Calculated properties

With HSEsol, we obtain for MgHgO2 in R-3m, #166 an electronic dielectric constant of 4.54, a frequency of the softest optical mode at the Brillouin-zone center of 140 cm^-1 and a frequency of the highest optical mode at the Γ point (LO–TO splitting included) of 782 cm^-1.

With r²SCAN, we obtain for Hg2ZnO3 in Cmc2_1, #36 a crystal density of 9.26 g cm⁻³, a decomposition energy (negative if stable) of 115 meV atom⁻¹, a cohesive energy per atom of 2.52 eV/atom and an electronic density of states at the Fermi level N(EF) of 0.022 per eV per atom.

With r2SCAN+rVV10, we obtain for Lu7Ni2Te2 in Imm2, #44 a ΔHf of -0.71 eV/atom.

Calculations on KVO2(SeO4)·H2O(11-2) surface in P2_1/c, #14 with r²SCAN yield a γ_surf of 0.30 J/m².

Calculations on Ca7Pd2Au2 in Imm2 with r²SCAN yield a theoretical band gap Eg of 0.00 eV.

With r²SCAN, we obtain for Zr3GeO in Cmcm, #63 a ρ(300 K) for 8 nm × 8 nm wire (r2SCAN, SOC-corrected where applicable) of 47.8 μΩ cm, a τ_Drude (300 K, r2SCAN, SOC-corrected where applicable) of 13.0 fs, a ρph(77 K) from Ziman's formula (r2SCAN, with any SOC correction) of 4.98 μΩ cm, a Drude plasma frequency from r2SCAN, SOC-corrected where applicable of 3.01 eV, a phonon-limited TCR at 300 K (r2SCAN, including any SOC correction) of 0.388 % per K and a ρ_max/ρ_min over directions (r2SCAN, SOC-corrected where applicable) of 3.14.

With r2SCAN+rVV10, we obtain for Cu2BeSnTe4(110) surface in I-42m, #121 a γ_surf of 0.53 J/m².

With HSE06, we obtain for CdMnSn2O6 in R3, #146 a theoretical minimum vertical gap between the valence and conduction bands of 1.92 eV and a bandgap calculated with spin–orbit coupling (SOC) of 1.92 eV.